Simulation summary

Task: estimate the r2SCAN result for BaMgCu (I4/mmm).
Answer: Vzz(Ba) 0.36 ×10²¹ V/m², (Vxx − Vyy)/Vzz at the Ba site 0.00, magnitude of the Ba quadrupole coupling constant 2.04 MHz, highest NQR transition frequency for Ba 1.02 MHz, Vzz(Mg) 1.15 ×10²¹ V/m² and (Vxx − Vyy)/Vzz at the Mg site 0.44

Task: estimate the r2SCAN result for CaGe4O9 (C2).
Answer: Vzz(Ca) 4.41 ×10²¹ V/m², (Vxx − Vyy)/Vzz at the Ca site 0.19, magnitude of the Ca quadrupole coupling constant 4.35 MHz and highest NQR transition frequency for Ca 0.930 MHz

Task: estimate the r2SCAN result for V2Pd9Au (P4/mmm).
Answer: Vzz(V) -1.15 ×10²¹ V/m², (Vxx − Vyy)/Vzz at the V site 0.00, magnitude of the V quadrupole coupling constant 1.44 MHz and highest NQR transition frequency for V 0.309 MHz

Task: estimate the r2SCAN result for Ba4PdIn (P21/m).
Answer: Vzz(Pd) -4.12 ×10²¹ V/m², (Vxx − Vyy)/Vzz at the Pd site 0.69, magnitude of the Pd quadrupole coupling constant 65.8 MHz, highest NQR transition frequency for Pd 18.3 MHz, Vzz(In) -4.77 ×10²¹ V/m² and (Vxx − Vyy)/Vzz at the In site 0.12

Task: estimate the r2SCAN result for K2Cu3InF12 (C2/m).
Answer: Vzz(K) -2.70 ×10²¹ V/m², (Vxx − Vyy)/Vzz at the K site 0.40, magnitude of the K quadrupole coupling constant 3.94 MHz, highest NQR transition frequency for K 2.02 MHz, Vzz(In) -15.1 ×10²¹ V/m² and (Vxx − Vyy)/Vzz at the In site 0.68

Q: What does r2SCAN give for Ag2Mg(CO3)2 (C2/m)?
A: The Vzz(C) is 3.01 ×10²¹ V/m² and the (Vxx − Vyy)/Vzz at the C site is 0.09.

Task: estimate the r2SCAN result for LaAg3S3 (R-3).
Answer: Vzz(Ag) 1.79 ×10²¹ V/m², (Vxx − Vyy)/Vzz at the Ag site 0.48, Vzz(La) 2.52 ×10²¹ V/m², (Vxx − Vyy)/Vzz at the La site 0.00, magnitude of the La quadrupole coupling constant 12.6 MHz and highest NQR transition frequency for La 2.69 MHz

Task: estimate the r2SCAN result for LaScAl4 (R-3m).
Answer: Vzz(La) 1.65 ×10²¹ V/m², (Vxx − Vyy)/Vzz at the La site 0.00, magnitude of the La quadrupole coupling constant 8.22 MHz, highest NQR transition frequency for La 1.76 MHz, Vzz(Sc) -0.61 ×10²¹ V/m² and (Vxx − Vyy)/Vzz at the Sc site 0.00

Q: What does r2SCAN give for HoFeC2 (Amm2)?
A: The Vzz(Fe) is -6.52 ×10²¹ V/m², the (Vxx − Vyy)/Vzz at the Fe site is 0.71, the Vzz(C) is 2.05 ×10²¹ V/m² and the (Vxx − Vyy)/Vzz at the C site is 0.65.

Task: estimate the r2SCAN result for Mg2InSn2 (P4/mbm).
Answer: Vzz(Mg) 0.77 ×10²¹ V/m², (Vxx − Vyy)/Vzz at the Mg site 0.31, magnitude of the Mg quadrupole coupling constant 3.71 MHz, highest NQR transition frequency for Mg 1.09 MHz, Vzz(In) -10.9 ×10²¹ V/m² and (Vxx − Vyy)/Vzz at the In site 0.00

Q: What does r2SCAN give for Ti2VPd9 (P4/mmm)?
A: The Vzz(Ti) is -0.12 ×10²¹ V/m², the (Vxx − Vyy)/Vzz at the Ti site is 0.00, the magnitude of the Ti quadrupole coupling constant is 0.730 MHz, the highest NQR transition frequency for Ti is 0.157 MHz, the Vzz(V) is 0.81 ×10²¹ V/m² and the (Vxx − Vyy)/Vzz at the V site is 0.00.

Q: What does r²SCAN+rVV10 give for Cs4NpS4 (I-42m)?
A: The Vzz(Cs) is 6.38 ×10²¹ V/m², the (Vxx − Vyy)/Vzz at the Cs site is 0.38, the magnitude of the Cs quadrupole coupling constant is 0.529 MHz, the highest NQR transition frequency for Cs is 0.112 MHz, the Vzz(S) is -3.44 ×10²¹ V/m² and the (Vxx − Vyy)/Vzz at the S site is 0.10.

Q: What does r²SCAN+U give for MnRhTaO6 (P42nm)?
A: The Vzz(Mn) is -1.92 ×10²¹ V/m², the (Vxx − Vyy)/Vzz at the Mn site is 0.65, the magnitude of the Mn quadrupole coupling constant is 15.3 MHz, the highest NQR transition frequency for Mn is 4.29 MHz, the Vzz(Rh) is 4.89 ×10²¹ V/m² and the (Vxx − Vyy)/Vzz at the Rh site is 0.53.

Task: estimate the r²SCAN+U result for Cs2CaPuBr6 (Fm-3m).
Answer: Vzz(Cs) -0.02 ×10²¹ V/m², (Vxx − Vyy)/Vzz at the Cs site 0.00, magnitude of the Cs quadrupole coupling constant 0.0016 MHz, highest NQR transition frequency for Cs 0.0004 MHz, Vzz(Ca) -0.046 ×10²¹ V/m² and (Vxx − Vyy)/Vzz at the Ca site 0.00

Q: What does r2SCAN give for Ra2ZnGe2O7 (P-421m)?
A: The Vzz(Ge) is 8.55 ×10²¹ V/m², the (Vxx − Vyy)/Vzz at the Ge site is 0.72, the magnitude of the Ge quadrupole coupling constant is 40.5 MHz and the highest NQR transition frequency for Ge is 6.46 MHz.

Q: What does r2SCAN give for RuPSe (P21/c)?
A: The Vzz(Ru) is -8.82 ×10²¹ V/m², the (Vxx − Vyy)/Vzz at the Ru site is 0.23, the magnitude of the Ru quadrupole coupling constant is 98.1 MHz, the highest NQR transition frequency for Ru is 29.1 MHz, the Vzz(P) is 10.8 ×10²¹ V/m² and the (Vxx − Vyy)/Vzz at the P site is 0.14.